Simulation summary

When an O atom (bonded to 3 Ga; 2.54 Å from the defect) at interstitial H (charge +1; as a hydroxyl; nearest metals Ga at 2.4 Å, Ga at 2.5 Å, In at 2.7 Å, Ga at 2.9 Å and Ga at 3.0 Å) in amorphous In-Ga-Zn-O (In:Ga:Zn = 2:3:1) is calculated with LAK on r2SCAN geometries (remark: such values missed their lab check; a learned potential made the glass; the sign means little, as η is near 1), the oxygen-17 quadrupolar coupling C_Q is 3.81 MHz. We ran r²SCAN on an O atom (bonded to 3 Ga; to 2 Ga without the defect; 3.79 Å from the defect) at an O vacancy holding one H (charge +1; as H on metal; the missing O was bonded to 3 Ga; nearest metals Ga at 1.8 Å, Ga at 2.1 Å, Ga at 2.4 Å, Ga at 3.2 Å and Ga at 3.5 Å) in glassy Ga2O3 (remark: such values missed their lab check; a learned potential made the glass) and found that its oxygen-17 quadrupolar coupling C_Q is 5.69 MHz and its electric field gradient asymmetry parameter is 0.73. We ran r2SCAN with semicore states on an O atom (bonded to 1 In and 2 Ga at 1.82 to 2.12 Å) in amorphous In-Ga-Zn-O (In:Ga:Zn = 1:3:6) (quenched sample no. 6, free of defects) (remark: such values missed their lab check; a learned potential made the glass) and found that its oxygen-17 quadrupolar coupling C_Q is 4.90 MHz. When an O atom (bonded to 1 In and 2 Ga; to 2 In and 2 Ga without the defect; 2.58 Å from the defect) at an O vacancy (charge +2; the missing O was bonded to 1 In, 2 Ga and 1 Zn; nearest metals In at 2.0 Å, Ga at 2.3 Å, Zn at 2.4 Å, Ga at 2.4 Å and In at 2.7 Å) in amorphous In-Ga-Zn-O (In:Ga:Zn = 1:3:2) is calculated with LAK on r2SCAN geometries (remark: such values missed their lab check; a learned potential made the glass; includes a lasting rearrangement of the glass), the oxygen-17 quadrupolar coupling C_Q is -3.38 MHz. We ran r²SCAN on an O atom (bonded to 2 In and 2 Ga; 3.32 Å from the defect) at interstitial H (charge +1; as a hydroxyl; nearest metals Ga at 2.3 Å, In at 2.7 Å, Ga at 3.1 Å, In at 3.3 Å and Ga at 3.3 Å) in amorphous InGaO_x (In/Ga = 1/2) (remark: such values missed their lab check; a learned potential made the glass) and found that its oxygen-17 quadrupolar coupling C_Q is 1.52 MHz and its electric field gradient asymmetry parameter is 0.60. When an O atom (bonded to 4 In; 3.15 Å from the defect) at interstitial H (charge -1; as H on metal; nearest metals In at 1.7 Å, In at 3.1 Å, In at 3.1 Å, In at 3.2 Å and In at 3.5 Å) in amorphous In2O3 is calculated with r²SCAN (remark: such values missed their lab check; a learned potential made the glass; usually not the lowest form at this charge; includes a lasting rearrangement of the glass), the oxygen-17 quadrupolar coupling C_Q is -1.60 MHz and the electric field gradient asymmetry parameter is 0.61. When an O atom (bonded to 1 In and 2 Ga; 3.71 Å from the defect) at an O vacancy holding one H (charge +1; as H on metal; the missing O was bonded to 2 In and 1 Ga; nearest metals In at 2.1 Å, In at 2.3 Å, Ga at 2.7 Å, Zn at 3.0 Å and Ga at 3.2 Å) in amorphous In-Ga-Zn-O (In:Ga:Zn = 2:1:3) is calculated with r²SCAN (remark: such values missed their lab check; a learned potential made the glass; includes a lasting rearrangement of the glass), the oxygen-17 quadrupolar coupling C_Q is 4.87 MHz and the electric field gradient asymmetry parameter is 0.22. When an O atom (bonded to 2 In and 1 Ga at 1.82 to 2.20 Å) in amorphous In-Ga oxide (In:Ga = 3:1) (defect-free, quenched sample 7) is calculated with LAK on r2SCAN geometries (remark: such values missed their lab check; a learned potential made the glass), the oxygen-17 quadrupolar coupling C_Q is 3.43 MHz. We ran LAK on r2SCAN geometries on an O atom (bonded to 1 In and 2 Zn; 3.33 Å from the defect) at an O vacancy holding one H (charge -1; as H on metal; the missing O was bonded to 5 Zn; nearest metals Zn at 1.8 Å, Zn at 1.9 Å, Zn at 2.1 Å, Zn at 2.2 Å and Zn at 2.3 Å) in amorphous InZnO_x (In/Zn = 1/2) (remark: such values missed their lab check; a learned potential made the glass; it may ionize in a larger cell; metals trap two of the electrons, and in HSE06 such forms are almost never as stable as charge +1) and found that its oxygen-17 quadrupolar coupling C_Q is 4.46 MHz. When an O atom (bonded to 3 Ga; 3.38 Å from the defect) at interstitial H (charge -1; as a hydroxyl; nearest metals Zn at 2.5 Å, Ga at 2.5 Å, Zn at 2.6 Å, Ga at 2.8 Å and Ga at 3.0 Å) in amorphous GaZnO_x (Ga/Zn = 5/1) is calculated with HSE06 on r2SCAN geometries (remark: such values missed their lab check; a learned potential made the glass; metals trap two of the electrons), the oxygen-17 quadrupolar coupling C_Q is 6.00 MHz. We ran HSE06 on r2SCAN geometries on an O atom (bonded to 3 In and 1 Zn; 3.71 Å from the defect) at an O vacancy (charge +2; the missing O was bonded to 4 In; nearest metals In at 2.2 Å, In at 2.5 Å, In at 2.6 Å, In at 2.7 Å and In at 3.1 Å) in amorphous In-Ga-Zn-O (In:Ga:Zn = 3:1:1) (remark: such values missed their lab check; a learned potential made the glass) and found that its oxygen-17 quadrupolar coupling C_Q is -2.32 MHz. When an O atom (neighbours Zn at 1.97 Å (which has 3 O), Zn at 2.13 Å (5 O), Zn at 2.13 Å (4 O), In at 2.17 Å (6 O), Zn at 2.50 Å (5 O); 2.51 Å from the defect) at an O vacancy with one H 2.3 Å away (charge -1; as H on metal; the missing O was bonded to 1 In and 3 Zn; the metals nearest to the vacant site are In at 1.5 Å, Zn at 1.7 Å, Zn at 1.9 Å, Zn at 2.4 Å and Zn at 3.4 Å) in amorphous InZnO_x (In/Zn = 1/1) is calculated with LAK on r2SCAN geometries (remark: such values missed their lab check; a learned potential made the glass; it may ionize in a larger cell; metals trap two of the electrons, and in HSE06 such forms are almost never as stable as charge +1), the oxygen-17 quadrupolar coupling C_Q is -2.52 MHz and the electric field gradient asymmetry parameter is 0.75.